Calculated properties

triclinic BiGeF5 (P1); DFT (r2SCAN) (remark: signs depend on the cell's orientation); Pockels coefficient (r52): -1.00 pm/V; Pockels coefficient (r42): -0.66 pm/V; Pockels coefficient (r23): -0.63 pm/V; Pockels coefficient (r22): -0.54 pm/V; Pockels coefficient (r43): 0.43 pm/V; Pockels coefficient (r61): 0.35 pm/V
CuCo4GaS8 (F-43m); DFT (r2SCAN) (remark: signs depend on the cell's orientation); Pockels coefficient (r41): -0.69 pm/V
triclinic Ba2As6O11 (P1); DFT (r2SCAN) (remark: signs depend on the cell's orientation); Pockels coefficient (r13): -2.29 pm/V; Pockels coefficient (r33): -2.23 pm/V; Pockels coefficient (r11): 0.65 pm/V; Pockels coefficient (r62): 0.61 pm/V; Pockels coefficient (r61): 0.45 pm/V; Pockels coefficient (r63): 0.37 pm/V
hexagonal La4NS3Cl3 (P6_3mc); DFT (r2SCAN) (remark: signs depend on the cell's orientation); Pockels coefficient (r33): -4.26 pm/V; Pockels coefficient (r13): 0.86 pm/V; Pockels coefficient (r51): 0.33 pm/V
tetragonal SrCu2SiS4 (I-42m); DFT (r2SCAN) (remark: signs depend on the cell's orientation); Pockels coefficient (r41): 1.69 pm/V; Pockels coefficient (r63): 0.71 pm/V
orthorhombic PrBS3 (Pna2_1); DFT (r2SCAN) (remark: signs depend on the cell's orientation); Pockels coefficient (r42): -4.72 pm/V; Pockels coefficient (r23): -3.71 pm/V; Pockels coefficient (r33): 2.79 pm/V; Pockels coefficient (r51): -0.21 pm/V; Pockels coefficient (r13): -0.09 pm/V
tetragonal Nb2Co2InSb (I-42d); DFT (r2SCAN) (remark: signs depend on the cell's orientation); Pockels coefficient (r63): 1.62 pm/V; Pockels coefficient (r41): 1.60 pm/V
monoclinic CaMg3Si4O12 (C2); DFT (r2SCAN) (remark: signs depend on the cell's orientation); Pockels coefficient (r22): 0.64 pm/V; Pockels coefficient (r12): 0.51 pm/V; Pockels coefficient (r61): 0.33 pm/V; Pockels coefficient (r32): -0.27 pm/V; Pockels coefficient (r43): -0.23 pm/V; Pockels coefficient (r63): -0.22 pm/V
orthorhombic CoPS (Pca2_1); DFT (r2SCAN) (remark: signs depend on the cell's orientation); Pockels coefficient (r33): -0.99 pm/V; Pockels coefficient (r23): 0.58 pm/V; Pockels coefficient (r42): 0.34 pm/V; Pockels coefficient (r13): 0.30 pm/V; Pockels coefficient (r51): 0.20 pm/V
Y3GaS6 (Cmc21); DFT (r2SCAN) (remark: signs depend on the cell's orientation); Pockels coefficient (r33): 2.46 pm/V; Pockels coefficient (r23): -1.73 pm/V; Pockels coefficient (r42): -1.30 pm/V; Pockels coefficient (r13): -1.03 pm/V; Pockels coefficient (r51): -0.90 pm/V
trigonal Y2In2SeS3 (P3m1); r2SCAN and r2SCAN+rVV10 (remark: signs depend on the cell's orientation); Pockels coefficient (r33): -7.36 pm/V; Pockels coefficient (r22): -0.52 pm/V; Pockels coefficient (r13): 0.32 pm/V; Pockels coefficient (r51): -0.14 pm/V
triclinic ZnAl2TeSe3 (P1); r2SCAN and r2SCAN+rVV10 (remark: signs depend on the cell's orientation); Pockels coefficient (r41): -2.32 pm/V; Pockels coefficient (r52): -2.32 pm/V; Pockels coefficient (r63): -2.19 pm/V; Pockels coefficient (r11): -0.62 pm/V; Pockels coefficient (r53): -0.53 pm/V; Pockels coefficient (r23): -0.46 pm/V
monoclinic LuYO3 (C2); DFT (r2SCAN) (remark: signs depend on the cell's orientation); Pockels coefficient (r63): -0.01 pm/V; Pockels coefficient (r41): 0.01 pm/V
orthorhombic Ga5As2PS3 (Pmm2); DFT (r2SCAN) (remark: signs depend on the cell's orientation); Pockels coefficient (r51): -2.19 pm/V; Pockels coefficient (r23): 1.99 pm/V; Pockels coefficient (r13): -1.92 pm/V; Pockels coefficient (r42): 1.91 pm/V; Pockels coefficient (r33): -0.26 pm/V
monoclinic Lu15ScO24 (C2); DFT (r2SCAN) (remark: signs depend on the cell's orientation); Pockels coefficient (r43): -0.25 pm/V; Pockels coefficient (r32): -0.24 pm/V; Pockels coefficient (r22): 0.14 pm/V; Pockels coefficient (r61): 0.09 pm/V; Pockels coefficient (r41): -0.08 pm/V; Pockels coefficient (r63): -0.05 pm/V
monoclinic BaBe(PO4)F (Cc); DFT (r2SCAN) (remark: signs depend on the cell's orientation); Pockels coefficient (r13): 1.25 pm/V; Pockels coefficient (r42): 1.13 pm/V; Pockels coefficient (r51): 1.02 pm/V; Pockels coefficient (r11): 0.43 pm/V
CuAuAl2O4 (P-6m2); DFT (r2SCAN) (remark: signs depend on the cell's orientation); Pockels coefficient (r22): -0.02 pm/V
triclinic ordered InTe0.5S2.5 (P1); r2SCAN and r2SCAN+rVV10 (remark: signs depend on the cell's orientation); Pockels coefficient (r51): 1.08 pm/V; Pockels coefficient (r42): 0.96 pm/V; Pockels coefficient (r61): 0.91 pm/V; Pockels coefficient (r62): 0.63 pm/V; Pockels coefficient (r41): 0.16 pm/V; Pockels coefficient (r22): 0.08 pm/V
Sr2C3 (Fdd2); DFT (r2SCAN) (remark: signs depend on the cell's orientation); Pockels coefficient (r33): 4.18 pm/V; Pockels coefficient (r42): 2.66 pm/V; Pockels coefficient (r23): 2.35 pm/V; Pockels coefficient (r13): 1.75 pm/V; Pockels coefficient (r51): 0.99 pm/V
cubic RhSbTe (P2_13); DFT (r2SCAN) (remark: signs depend on the cell's orientation); Pockels coefficient (r41): 0.28 pm/V
Sr3Mo2N6 (Imm2); DFT (r2SCAN) (remark: signs depend on the cell's orientation); Pockels coefficient (r51): 7.65 pm/V; Pockels coefficient (r13): 3.72 pm/V; Pockels coefficient (r33): 1.51 pm/V; Pockels coefficient (r23): 0.73 pm/V; Pockels coefficient (r42): 0.69 pm/V
kesterite Cu2ZnGeS4; DFT (r2SCAN) (remark: signs depend on the cell's orientation); Pockels coefficient (r41): 2.88 pm/V; Pockels coefficient (r63): 2.73 pm/V; Pockels coefficient (r51): 1.71 pm/V; Pockels coefficient (r13): 1.35 pm/V
orthorhombic MgCd2S3 (Imm2); DFT (r2SCAN) (remark: signs depend on the cell's orientation); Pockels coefficient (r13): 2.43 pm/V; Pockels coefficient (r51): 2.43 pm/V; Pockels coefficient (r42): -2.24 pm/V; Pockels coefficient (r23): -2.12 pm/V; Pockels coefficient (r33): 0.05 pm/V
tetragonal Ag2MgSiTe4 (I-42m); r2SCAN and r2SCAN+rVV10 (remark: signs depend on the cell's orientation); Pockels coefficient (r63): 5.30 pm/V; Pockels coefficient (r41): 4.82 pm/V